When substitutional H on the O site (H_O) in c-indium(III) oxide (charge +1) is calculated with r2SCAN (remark: rough, as an atom is too loosely held to be harmonic), the radial force constant of the shortest H–In pair is 0.8 eV/Å², the k_stretch(H–In) for the 2nd closest In atom to H is -0.1 eV/Å², the H–In stretching force constant for the 3rd nearest In atom is -0.5 eV/Å² and the H–In stretching force constant for the 4th nearest In atom is -0.9 eV/Å².
When substitutional H on the N site (H_N) in wurtzite indium(III) nitride (charge +2) is calculated with r2SCAN (remark: rough, as an atom is too loosely held to be harmonic), the radial force constant kr between H and each of its 3 nearest In neighbours is -0.8 eV/Å² and the H–In stretching force constant for the 4th nearest In atom is -0.8 eV/Å².